Q: What does r2SCAN give for a (1 0 1)-oriented surface of CuAl2-type Ta₂Ni (no spin)?
A: The work function Φ is 4.3 eV.

Q: What does r2SCAN give for NpCoC₂ (No. 129)?
A: The density is 11.66 g cm⁻³, the ΔE vs. competing phases is 84 meV per atom, the cohesive energy (E_coh) is 6.22 eV/atom and the Fermi-level density of states is 0.57 per eV per atom.